formula	symmetry	system	method	remark	result	expt.
Al₂Si₂O₇	P1̄	-	hybrid DFT (HSE06)	-	computed least direct gap 7.28 eV; density 3.21 g/cm³; energy above competing phases 47 meV/atom	Al2Si2O7 (metakaolinite): density = 2.6 g/cm³ (298 K)
CuAuGaAlTe4	I-4	-	hybrid DFT (HSE06)	-	computed band gap 0.72 eV	-
Hf₂RhIrBi₂	P4̄m2	(101) face	r2SCAN+rVV10	may be polar	surface energy 1.88 J/m²	-
Sc₄NbN₅	I4/m	-	DFT (r2SCAN)	-	energy of formation -2.02 eV per atom	-